Simulation summary

[DFT-PBEsol] rocksalt aluminum nitride, Li at the Al position, sublattice concentration 1/27: substitution energy = 3.91 eV
[r2SCAN+D3(BJ)+SOC] La4YIn5 intermetallic (space group #123), (110) face, 5.4 Å slab: E_vac − E_F = 2.92 eV
[DFT-PBEsol] Pt9Zn2Sn intermetallic (space group #123), Au at the Pt position (site 1 of 4), sublattice concentration 1/18: substitution energy = 0.46 eV
[PBEsol+DMFT] Ta2MnFe intermetallic (space group #123), (110) face, 8.6 Å slab: largest persistent d-electron local moment in the paramagnet = 1.285 μB, largest unscreened (instantaneous) d-shell local moment = 2.344 μB, quasiparticle mass renormalization = 1.712
[DFT-r2SCAN] Mn5FeGe3 (manganese iron germanide) (space group #193), neutral Fe vacancy, 36-atom simulation cell: average outward relaxation of the first-neighbor shell around the defect = -0.127 Å, displacement d_max of the most displaced host atom = 0.181 Å
[DFT-r2SCAN] Cr8Rh intermetallic (space group #139), neutral Cr vacancy (14-fold site), 27-atom simulation cell: average outward relaxation of the first-neighbor shell around the defect = -0.008 Å, displacement d_max of the most displaced host atom = 0.050 Å
[DFT-r2SCAN] CdHgZnS3 (cadmium mercury zinc sulfide) (space group #25): lattice constant a = 4.022 Å, b = 12.15 Å, cell length c = 5.758 Å
[MS-B86bl] HgCdSeTe (space group #156), Sb at the Se position (site 1 of 3), sublattice concentration 1/9: calculated E_LUMO − E_HOMO = 0.000 eV
[DFT-HSE06] Sc6Cu5Zn intermetallic (space group #65) (remark: doubtful: it includes the strain energy of another functional's geometry): formation energy = -0.29 eV per atom
[DFT-r2SCAN] Ca2Pt4Zn3Sn (space group P-4m2), neutral Ca vacancy, 30-atom cell: average outward relaxation of the first-neighbor shell around the defect = 0.004 Å, displacement d_max of the most displaced host atom = 0.127 Å
[DFT-PBEsol] PrAu2Si2 (praseodymium gold silicide) (space group #139), (100) face, 8.5 Å slab (remark: doubtful: the run may have ended in a false, metastable or unconverged electronic or spin state): density of states N(E) averaged over approximately E_F ± 0.2 eV = 1.871 states/eV per atom, spin polarisation of the electronic states near the Fermi level = 82.00 %
[DFT-HSE06] Ga2NP (space group #1), S at the P position (site 2 of 2), sublattice concentration 1/8: calculated widest gap in the density of states around E_F = 1.120 eV, calculated E_LUMO − E_HOMO = 0.000 eV
[HSE03] C40 titanium disilicide(0001) surface, 10.9 Å slab: calculated band-gap energy = 0.00 eV [experimental value: bulk TiSi2 (face-centred orthorhombic, Fddd): band gap 0 eV (a metal, no gap)]
[DFT-r2SCAN] Sc2IrInO8 (scandium iridium indium oxide) (space group #65), neutral O vacancy (next to 1 In, 1 Ir and 1 Sc), 24-atom supercell, referenced to the pure elements: E_form = 1.87 eV
[r2SCAN+SOC] TiW4Si10 (titanium tungsten silicide) (space group #139): formation energy = -0.31 eV per atom
[r2SCAN+D3(BJ)] Hg4SrZn3O8 (mercury strontium zinc oxide) (space group #166): orientationally averaged effective hole mass (harmonic average) = 1.252 mₑ, ΔE_mix vs. R-3m HgZnO2 and R-3m HgSrO2 = 61.37 meV/atom